C3Ga3Sc (P6_3/mmc)
functional: PET-OMat-S (machine-learned potential)
lowest zone-center optical phonon frequency (negative if imaginary): 71.04 cm^-1

MgIn2N (P63/mmc)
functional: SevenNet-0 (machine-learned potential)
lowest zone-center optical phonon frequency (negative if imaginary): -162.9 cm^-1

IrPtNiSi3 (Pmm2)
functional: PBEsol
lowest zone-center optical phonon frequency (negative if imaginary): 39.58 cm^-1

Sc2AgGa2 (P4/mbm)
functional: HSE06
lowest zone-center optical phonon frequency (negative if imaginary): 64.40 cm^-1

Pb3S2Te4Zn3 (P4mm)
functional: PET-OMat-S (machine-learned potential)
lowest zone-center optical phonon frequency (negative if imaginary): -148.8 cm^-1

NaGaGeO4 (I-4)
functional: PBEsol
lowest zone-center optical phonon frequency (negative if imaginary): 127.8 cm^-1

MnFeCo3Ni3 (P4mm)
functional: PET-OMat-S (machine-learned potential)
lowest zone-center optical phonon frequency (negative if imaginary): 148.0 cm^-1

CrIrMnNi (Pmmm)
functional: r2SCAN
remark: not the ground state; doubtful
lowest zone-center optical phonon frequency (negative if imaginary): 23.90 cm^-1